When As on O's site in α-Al2O3 in R-3c (neutral, 1 unpaired electron, averaged over directions) is calculated with r²SCAN + T-matrix and Boltzmann transport (remark: this method missed its lab check; leaves out scattering by the defect's spin or reorientation), the κL at 300 K with 1 × 10¹⁷ defects/cm³ is 39.5 W m⁻¹ K⁻¹, the lattice thermal conductivity at 300 K for a defect concentration of 1 × 10¹⁸ cm⁻³ is 39.2 W m⁻¹ K⁻¹, the phonon thermal conductivity at 300 K and a defect density of 1 × 10¹⁹ cm⁻³ is 36.7 W m⁻¹ K⁻¹, the lattice contribution to the thermal conductivity at 300 K with 1 × 10²⁰ defects per cm³ is 25.9 W m⁻¹ K⁻¹ and the phononic thermal conductivity at 300 K with 1 × 10²¹ defects per cubic centimetre is 11.6 W m⁻¹ K⁻¹.
We ran r2SCAN on an In atom (bonded to 5 O; 3.59 Å from the defect) at interstitial H (charge -1; as a hydroxyl; nearest metals In at 2.6 Å, In at 2.7 Å, In at 3.2 Å, In at 3.2 Å and In at 3.4 Å) in amorphous In-Zn oxide (In:Zn = 1:1) (remark: such values missed their lab check, which had only other elements; a learned potential made the glass; it may ionize in a larger cell; metals trap two of the electrons, and in HSE06 such forms are almost never as stable as charge +1) and found that its C_Q(¹¹⁵In) is -289 MHz and its EFG asymmetry parameter η is 0.44.
When an O atom (neighbours Zn at 1.94 Å (which has 4 O), Zn at 2.03 Å (4 O), Zn at 2.11 Å (4 O), In at 2.13 Å (6 O); 3.46 Å from the defect) at an O vacancy (charge +2; the missing O was bonded to 2 In and 2 Zn; nearest metals Zn at 2.1 Å, In at 2.2 Å, In at 2.3 Å, Zn at 2.5 Å and Ga at 2.7 Å) in a-InGaZnO4 (cooling rate 3 K/ps) is calculated with r²SCAN ΔSCF (remark: not checked against measurements; a learned potential made the glass; includes a lasting rearrangement of the glass; without the cell's charged background, about 0.2 eV higher per unit of positive charge), the O 1s chemical shift in binding energy, referenced to the average of all O sites in the defect-free film is -0.24 eV.
When Zr substituting for Mg (Zr_Mg) in Mg3CdTe4 in P-43m, cubic (an ordered alloy, with the pure elements as reservoirs) is calculated with r²SCAN+rVV10 with HSE06 band edges (remark: not checked against measurements), the formation energy with the Fermi level at midgap is 1.45 eV and the defect charge state q (EF at midgap) is 1 e.